First-principles data

When a Zn atom (bonded to 4 O; to 5 O without the defect; 3.75 Å from the defect) at an O vacancy holding one H (charge -1; as H on metal; the missing O was bonded to 1 In and 3 Zn; nearest metals In at 1.9 Å, Zn at 1.9 Å, Zn at 2.3 Å, Zn at 2.4 Å and Zn at 3.6 Å) in amorphous indium zinc oxide with an atomic In:Zn ratio of 1:2 is calculated with LAK on r2SCAN geometries (remark: such values missed their lab check; a learned potential made the glass; it may ionize in a larger cell; metals trap two of the electrons, and in HSE06 such forms are almost never as stable as charge +1), the ⁶⁷Zn quadrupolar coupling constant C_Q is 34.9 MHz.
When SiH2 adsorbed on the Ni(111) surface is calculated with r2SCAN+rVV10//rev-vdW-DF2 (remark: the same calculation in rev-vdW-DF2 missed its lab check), the energy of formation from SiH4(g) and H2(g) is -1.48 eV.
We ran ωB97M-V/SMD//B3LYP-D4 on the aqueous reaction HF + SiH(OH)(GeH3)(SiH3) → SiF(OH)(GeH3)(SiH3) + H2 (undissociated molecules at 1 mol/L in pure water, no explicit solvent) (remark: checked against only a few measurements; the continuum hydrates HF too weakly) and found that its change in Gibbs energy on reaction at 25 °C is -109.3 kJ/mol and its change in electronic energy on reaction is -105.3 kJ/mol.
When magnesium- and germanium-codoped wurtzite AlN, with 4.17% and 4.17% of cation sites occupied, respectively (single-domain, fully relaxed Al44Mg2Ge2N48 supercell, one special quasi-random structure) is calculated with DFT-LDA (remark: not checked against measurements), the e33 is 1.61 C m⁻², the e31 is -0.65 C m⁻², the e15 is -0.37 C m⁻² and the e31,f is -1.14 C m⁻².
We ran scalar-relativistic r2SCAN on an isolated Ar⁰–I⁰ atom pair (lowest state identified, spin-unrestricted SCF) and found that its ⟨S²⟩ value at R = 0.6 Å is 3.76, its ⟨S²⟩ value at R = 0.7 Å is 3.76, its ⟨S²⟩ value at R = 0.8 Å is 3.76, its ⟨S²⟩ value at R = 0.9 Å is 0.75, its ⟨S²⟩ value at R = 1 Å is 0.75 and its ⟨S²⟩ value at R = 1.1 Å is 0.75.
We ran DFT (PBEsol) on YNi4Si in Cmmm (in the setting with a < b) (remark: not checked against measurements) and found that its square of the intraband plasma energy along the a axis is 15.1 eV², its square of the intraband plasma energy along the b axis is 25.2 eV² and its (ħω_p,c)² is 18.9 eV².
When the reaction Ru(C6H6)(chd)* + O* → Ru(chd)* + cyclo[CH(O)CHCHCHCHCH]* on Ru(0001) (chd: 1,3-cyclohexadiene) is calculated with r2SCAN+rVV10//rev-vdW-DF2 (remark: the same calculation in rev-vdW-DF2 missed its lab check; the path may rise further; only an estimate, as no saddle converged), the transition-state energy relative to the separately adsorbed reactants is 1.29 eV.
We ran PBE0-D3(BJ)//ωB97X-D3(BJ) on gas-phase negative ion formation via e⁻ + SiHClBr2 → SiClBr2⁻ + H (remark: not checked against measurements) and found that its reaction threshold energy from thermochemistry at 0 K is 0.64 eV.
When gaseous WOCl4(NHMe2) (name: tetrachloro(dimethylamine)oxotungsten) is calculated with ωB97X-D3(BJ), the W–O interatomic distance is 1.670 Å, the length of the shortest bond between central W and ligand Cl is 2.297 Å, the longest center-to-ligand W–Cl distance is 2.315 Å, the W–N interatomic distance is 2.467 Å, the smallest angle between two W–Cl bonds at the same W atom is 89 deg and the max. bond angle Cl-W-Cl is 164 deg.
When brookite TiO2 with 1 Al for Ti and 1 Sb for Ti in 16 formula units (stress-free, lowest-energy arrangement identified) is calculated with DFT-LDA (remark: the same calculation in r2SCAN+rVV10 missed its lab check; these methods wrongly put other TiO2 phases below rutile; the brookite cell's phonons weren't tested), the total energy referenced to the rutile polymorph is -5.3 meV per formula unit.
We ran hybrid DFT (HSE06) on N on O's site next to interstitial H in monoclinic ZrO2 in P21/c (charge -1, spin 1/2, on the O site with 3 Zr at a mean 2.09 Å, about C1 symmetry, nucleus: H with 1 N at 1.03 Å and 2 Zr at 2.41 to 2.49 Å, part of the defect, 2.41 Å from the atom with the most spin) (remark: this charge is never the stable one) and found that its ¹H HFC A_xx (principal value of smallest magnitude) is 3.75 MHz, its intermediate-magnitude principal value of the ¹H hyperfine tensor is 4.31 MHz and its ¹H A-tensor principal component of greatest magnitude is 10.4 MHz.
We ran RPBE//r2SCAN+rVV10 on the reaction Y(CH3)2* + F* + Al(CH3)3(g) → Y(CH3)3* + AlF(CH3)2(g) at a top Y atom (originally bonded to 3 O and 3 F) on fluorinated bixbyite Y2O3(111), F areal density 3.1 × 10¹⁴ cm⁻² (A = 1.94 nm² per surface cell) (remark: not checked against measurements; a state may be metastable) and found that its reaction energy of the ligand's uptake is 1.14 eV.
When the reaction N-H* + Si2Cl6 → N-Si(SiCl3)Cl2* + HCl (first ligand exchange; SiCl3 = trichlorosilyl) on Si(100)-(2×1) with one Si–NH2 and one Si–H on every dimer (same-side NH2 ordering along the row) (lateral cell size 1.18 nm²) is calculated with transition-state theory on HSE06-D3(BJ)//r2SCAN+rVV10 with a ωB97M-V cluster correction (remark: r2SCAN+rVV10 missed its lab check on barriers; the products lie above the transition state), the log10 of the barrier-crossing rate in s⁻¹ per vacant site from the gas phase at 100 °C and 1 Torr is 4.4, the log10 of the barrier-crossing rate in s⁻¹ per vacant site from the gas phase at 200 °C and 1 Torr is 3.0, the log10 of the barrier-crossing rate in s⁻¹ per vacant site from the gas phase at 300 °C and 1 Torr is 2.1, the log10 of the barrier-crossing rate in s⁻¹ per vacant site from the gas phase at 400 °C and 1 Torr is 1.5, the log10 k for the surface reaction of the adsorbed reactant (k in s⁻¹, 100 °C) is 9.1 and the log10 k for the surface reaction of the adsorbed reactant (k in s⁻¹, 200 °C) is 9.8.
We ran PBE0-D3(BJ)//ωB97X-D3(BJ) on the dipolar dissociation (DD) channel e + SO2Br2 → Br⁻ + [SO2Br]⁺ + e (gas phase, rearranged cation) (remark: not checked against measurements) and found that its reaction threshold energy from thermochemistry at 0 K is 8.58 eV.
We ran scalar-relativistic r2SCAN on an isolated F⁰–Tl⁰ atom pair (lowest electronic state found, positive when Tl carries the partial positive charge) and found that its dipole moment function μ(R) at R = 0.25 Å is -1.88 D, its dipole moment function μ(R) at R = 0.3 Å is -3.15 D, its dipole moment function μ(R) at R = 0.35 Å is -3.36 D, its dipole moment function μ(R) at R = 0.4 Å is 1.21 D, its dipole moment function μ(R) at R = 0.45 Å is 1.47 D and its dipole moment function μ(R) at R = 0.5 Å is 2.08 D.
When wurtzite ZnO with Cd on 33.3% of the cation sites (stress-free, one quasi-random Zn32Cd16O48 cell, uniform polarization reversal through the layered hexagonal structure) is calculated with HSE06 on r2SCAN+rVV10 geometries, the calculated energy gap (at the transition state) is 1.92 eV.
When interstitial Ru in monoclinic HfO2 in P21/c (charge +3, spin 1/2, about Ci symmetry, nucleus: O with 1 Ru at 1.98 Å and 3 Hf at 2.19 to 2.22 Å, 1.98 Å from the atom with the most spin, mean of 2 alike) is calculated with hybrid DFT (HSE06), the smallest-magnitude principal value of the ¹⁷O hyperfine tensor is 5.13 MHz, the ¹⁷O HFC principal value A_ii (second largest in magnitude) is 6.85 MHz, the oxygen-17 hyperfine interaction tensor eigenvalue farthest from zero is -27.4 MHz and the core spin-polarisation contribution to A_iso(¹⁷O) is 7.86 MHz.
When the gas-phase reaction Zr(NMe2)3(SMe) → Zr(NMe2)3 + SMe is calculated with PBE0-D3(BJ) (remark: not checked against measurements), the bond dissociation energy at 298 K (as an enthalpy) is 363.2 kJ/mol and the ΔS_rxn at 298 K and 1 bar is 158 J/(mol K).
We ran PBEsol on r2SCAN geometries on an O vacancy (4.3 Å into the monoclinic HfO2(010) from the electrode's outer plane; nearest its centre are Hf at 2.2 Å, O at 2.3 Å and O at 2.5 Å) in a stack of TiN(001)/m-HfO2(010)/TiN(001) stack with 3.7 extra O atoms per nm² (remark: atoms' shifts narrowly missed their lab check; one small model of the interface; includes a wider rearrangement of the stack) and found that its defect-induced initial-state O 1s binding-energy shift for one atom 2.7 Å from the defect center (lower-valued of 2 site types at that distance) is -0.02 eV, its defect-induced O 1s core-level binding energy shift (initial-state approximation, single atom at 2.7 Å from the defect centre, higher-valued of 2 groups there) is 0.07 eV, its change in initial-state Hf 4f binding energy caused by the defect at one atom 2.9 Å from its centre is 0.06 eV, its change in initial-state Hf 4f binding energy caused by the defect at one atom 3.0 Å from its centre is -0.04 eV, its defect-induced initial-state O 1s binding-energy shift for one atom 3.1 Å from the defect center (lower-valued of 2 site types at that distance) is -0.04 eV and its defect-induced O 1s core-level binding energy shift (initial-state approximation, single atom at 3.1 Å from the defect centre, higher-valued of 2 groups there) is 0.07 eV.
When a C atom (in CF; bonded to F, and to 4 Mo of the surface) of reacted CF2 (split into CF (on Mo) and F (on Mo)) on bare Mo(110) (coverage 0.89 per nm²) is calculated with r2SCAN+rVV10 (remark: other products may be lower), the bond distance R(C–F) is 1.36 Å, the shortest adsorbate–surface C–Mo distance is 2.07 Å, the maximum bond length r_max(C–Mo_surf) is 2.50 Å and the z − z(top heavy atom of the adsorbate-free surface) is 1.3 Å.
When tetragonal (P42/nmc) Hf0.5Zr0.5O2 with Gd on 12.5% of the cation sites, Ge on 6.25% of the cation sites and compensating vacancies on 3.12% of the O sites (stress-free, one quasi-random Hf13Zr13Gd4Ge2O62 cell) is calculated with r2SCAN+rVV10 (remark: not checked against measurements; the tetragonal cell is distorted, and is tetragonal only on average), the tr(ε_∞)/3 is 4.77.
When the gas-phase dissociation LaOBr → LaBr + O is calculated with PBE0-D3(BJ)//ωB97X-D3(BJ) (remark: not checked against measurements; a ground state's spin is unsure), the 0 K bond dissociation energy is 7.51 eV.
When the reaction [C5H6N]* + Ru(tmm)(CO)3 → [C5H6N]Ru(tmm)(CO)2* + CO (Ru(tmm)(CO)3 = tricarbonyl(trimethylenemethane)ruthenium) at a full inhibitor layer of pyridine (bound by pyridine + H* → C5H6N*; 1.4 per nm²) on amorphous TiO2 with 4.1 OH per nm² (1.46 nm² cell) is calculated with HSE06-D3(BJ)//r2SCAN+rVV10 (remark: not checked against measurements; a product has no bond to the surface, and might desorb; one patch of a glass that a learned potential made; other bonds change too; the reference layer relaxed to a lower form), the reaction energy before product desorption, relative to the separated reactants is 0.94 eV and the E(separated products) − E(separated reactants) is 1.15 eV.
When the pre-reactive complex for the protonolysis reaction MoCl4 + CH3OH → Mo(CH3O)Cl3 + HCl in the gas phase (triplet state) is calculated with PBE0-D3(BJ)//ωB97X-D3(BJ) (remark: not checked against measurements), the enthalpy change from the free reactants at 298 K is -70.5 kJ/mol.